At the HSE06 level, CoNiB in Fdd2 shows a N(E) within ~0.4 eV of EF of 0.396 states/eV per atom. At the r²SCAN level, Rh4Co in I4/m shows a N(E) within ~0.4 eV of EF of 1.209 states/eV per atom, a spin polarisation in the vicinity of the Fermi level of -4.92 % and a largest atomic spin magnetic moment of 2.243 Bohr magnetons. According to PBEsol, Hf3Zr3TaN8 in R-3m has a N(E) within ~0.4 eV of EF of 0.285 states/eV per atom. According to vdW-DF2, Ca1 In4 Ir1 in Pmma has a N(E) within ~0.4 eV of EF of 0.376 states/eV per atom. According to PBEsol, La on the Y site (20-fold site) in Al2 Cu1 Y1 in C2/m (1/9 substitution) has a N(E) within ~0.4 eV of EF of 0.543 states/eV per atom. According to HSE06, Al on the Ta site in AlB2-type tantalum diboride (dopant: Al, 12.5%) has a N(E) within ~0.4 eV of EF of 0.260 states/eV per atom. According to PBEsol, Ag1 Cl3 F3 Te1 in Fmm2 has a N(E) within ~0.4 eV of EF of 0.160 states/eV per atom. At the PBEsol level, C2 Nb2 Ti1 W1 in Pm shows a N(E) within ~0.4 eV of EF of 0.523 states/eV per atom. According to HSE06, Sn on the Si site (5-fold site) in Ba1 Pd1 Si3 in I4mm (1/15 substitution) has a N(E) within ~0.4 eV of EF of 0.286 states/eV per atom. According to PBEsol, Co6 Fe1 Ni1 Pd1 in Cm has a N(E) within ~0.4 eV of EF of 1.026 states/eV per atom, a spin polarisation in the vicinity of the Fermi level of -58.24 %, a largest atomic spin magnetic moment of 2.599 Bohr magnetons and a ΔE_mix vs. C2/m FeCo6Pd2 and C2/m FeCo6Ni2 of 3.109 meV atom⁻¹. At the PBEsol level, a neutral Sn-on-Si antisite in Y3Rh9Sn3Si2 in P-62m (34-atom cell) shows a N(E) within ~0.4 eV of EF of 0.298 states/eV per atom. At the HSE06 level, Ta on the Ti site in Ge1 Ni1 Ti1 in P4/nmm (1/8 substitution) shows a N(E) within ~0.4 eV of EF of 0.353 states/eV per atom.